Simulation summary

Task: estimate the r2SCAN+SOC result for Ti5MnFe4 (space group P4/mmm).
Answer: MAE density -0.030 MJ/m³ and magnetocrystalline energy -0.024 meV per magnetic atom

Task: estimate the r2SCAN+SOC result for Cr$_2$RuC (space group R3m).
Answer: MAE density 0.12 MJ/m³ and magnetocrystalline energy 0.016 meV per magnetic atom

Task: estimate the r2SCAN+SOC result for BaFe$_2$P$_2$ (space group I4/mmm).
Answer: MAE density 0.079 MJ/m³ and magnetocrystalline energy 0.024 meV per magnetic atom

Q: What does r2SCAN+SOC give for BiFe$_2$GaO$_6$ (space group C2/c)?
A: The MAE density is 1.05 MJ/m³ and the magnetocrystalline energy is 0.45 meV per magnetic atom.

Task: estimate the r2SCAN+SOC result for ScVSn (space group P4/nmm).
Answer: MAE density 0.75 MJ/m³ and magnetocrystalline energy 0.29 meV per magnetic atom

Task: estimate the r2SCAN+SOC result for MoCrPd$_6$ (space group P4/mmm).
Answer: MAE density -0.13 MJ/m³ and magnetocrystalline energy -0.096 meV per magnetic atom

Q: What does r2SCAN+SOC give for NbMn2Al5 (space group I4/mmm)?
A: The MAE density is 0.41 MJ/m³, the magnetocrystalline energy is 0.15 meV per magnetic atom, the magnetocrystalline anisotropy field μ₀H_A is 2.2 T, the magnetic hardness parameter κ is 1.49 and the upper bound on (BH)_max is 46 kJ/m³.

Q: What does r2SCAN+SOC give for Cr$_5$Mn (space group C2/m)?
A: The MAE density is 0.040 MJ/m³ and the magnetocrystalline energy is 0.0033 meV per magnetic atom.

Q: What does r2SCAN+SOC give for Ag3CrF6 (space group R-3c)?
A: The MAE density is 0.012 MJ/m³ and the magnetocrystalline energy is 0.011 meV per magnetic atom.

Q: What does r2SCAN+SOC give for Sc$_2$Co (space group I4/mcm)?
A: The MAE density is -0.25 MJ/m³ and the magnetocrystalline energy is -0.086 meV per magnetic atom.

Task: estimate the r2SCAN+SOC result for MnB$_2$ (space group Immm).
Answer: MAE density 0.37 MJ/m³ and magnetocrystalline energy 0.15 meV per magnetic atom

Q: What does r2SCAN+SOC give for CrNi$_{15}$Sb$_4$ (space group P4/mmm)?
A: The MAE density is -0.065 MJ/m³ and the magnetocrystalline energy is -0.10 meV per magnetic atom.

Q: What does r2SCAN+SOC give for V2Mn (space group Cmcm)?
A: The MAE density is 0.016 MJ/m³ and the magnetocrystalline energy is 0.0019 meV per magnetic atom.

Q: What does r2SCAN+SOC give for Ni2H (space group P-3m1)?
A: The MAE density is -0.45 MJ/m³ and the magnetocrystalline energy is -0.033 meV per magnetic atom.

Q: What does r2SCAN+SOC give for InSnVF$_6$ (space group P1)?
A: The MAE density is 0.011 MJ/m³ and the magnetocrystalline energy is 0.0096 meV per magnetic atom.

Task: estimate the r2SCAN+SOC result for LaCo$_2$Zn (space group R3m).
Answer: MAE density -0.37 MJ/m³ and magnetocrystalline energy -0.087 meV per magnetic atom

Q: What does r2SCAN+SOC give for Na$_3$VBr$_6$ (space group C2)?
A: The MAE density is 0.0049 MJ/m³ and the magnetocrystalline energy is 0.0084 meV per magnetic atom.

Q: What does r2SCAN+SOC give for V5NiIr4 (space group P4/mmm)?
A: The MAE density is 0.49 MJ/m³, the magnetocrystalline energy is 0.10 meV per magnetic atom, the magnetocrystalline anisotropy field μ₀H_A is 3.7 T, the magnetic hardness parameter κ is 2.35, the upper bound on (BH)_max is 22 kJ/m³ and the spin-only magnetisation is 0.34 T.

Task: estimate the r2SCAN+SOC result for Pd8Pt2Ag (space group C2/m).
Answer: MAE density 3.35 MJ/m³, magnetocrystalline energy 0.35 meV per magnetic atom, magnetocrystalline anisotropy field μ₀H_A 37 T, magnetic hardness parameter κ 9.12 and upper bound on (BH)_max 10 kJ/m³

Q: What does r2SCAN+SOC give for Zr$_5$Fe$_4$Co (space group P4/mmm)?
A: The MAE density is 0.099 MJ/m³ and the magnetocrystalline energy is 0.020 meV per magnetic atom.

Task: estimate the r2SCAN+SOC result for rhombohedral FeF$_3$ (space group R-3c).
Answer: MAE density -0.0089 MJ/m³ and magnetocrystalline energy -0.0029 meV per magnetic atom

Q: What does r2SCAN+SOC give for Cu2FeGa (space group P4/mmm)?
A: The MAE density is 0.38 MJ/m³ and the magnetocrystalline energy is 0.12 meV per magnetic atom.

Task: estimate the r2SCAN+SOC result for Y$_2$FeCuC (space group P4/mmm).
Answer: MAE density -0.11 MJ/m³ and magnetocrystalline energy -0.061 meV per magnetic atom

Q: What does r2SCAN+SOC give for SnReF$_6$ (space group Fm-3m)?
A: The MAE density is 0.047 MJ/m³ and the magnetocrystalline energy is 0.048 meV per magnetic atom.

Task: estimate the r2SCAN+SOC result for Mg$_2$CrBr$_6$ (space group C2/m).
Answer: MAE density 0.15 MJ/m³ and magnetocrystalline energy 0.22 meV per magnetic atom

Task: estimate the r2SCAN+SOC result for Ti$_2$CrMn$_5$B$_2$ (space group P4/mbm).
Answer: MAE density 0.73 MJ/m³, magnetocrystalline energy 0.086 meV per magnetic atom, magnetocrystalline anisotropy field μ₀H_A 2.9 T, magnetic hardness parameter κ 1.50 and upper bound on (BH)_max 81 kJ/m³

Q: What does r2SCAN+SOC give for ZnWF$_6$ (space group R-3) (remark: may be wrong, to judge by measurements)?
A: The MAE density is -46.5 MJ/m³ and the magnetocrystalline energy is -31 meV per magnetic atom.

Q: What does r2SCAN+SOC give for Cr$_2$O$_3$ (space group R-3c)?
A: The MAE density is 0.025 MJ/m³ and the magnetocrystalline energy is 0.0038 meV per magnetic atom.

Task: estimate the r2SCAN+SOC result for Y$_2$CoNi (space group P2$_1$/m).
Answer: MAE density 0.26 MJ/m³ and magnetocrystalline energy 0.13 meV per magnetic atom

Task: estimate the r2SCAN+SOC result for Mo2MnSnN (space group P4/mmm).
Answer: MAE density -2.18 MJ/m³ and magnetocrystalline energy -0.96 meV per magnetic atom

Task: estimate the r2SCAN+SOC result for Mn$_6$FeRu (space group Cmmm).
Answer: MAE density 0.53 MJ/m³, magnetocrystalline energy 0.052 meV per magnetic atom, magnetocrystalline anisotropy field μ₀H_A 1.3 T, magnetic hardness parameter κ 0.80 and upper bound on (BH)_max 210 kJ/m³

Task: estimate the r2SCAN+SOC result for Sc$_2$VInN (space group P4/mmm).
Answer: MAE density -0.16 MJ/m³ and magnetocrystalline energy -0.084 meV per magnetic atom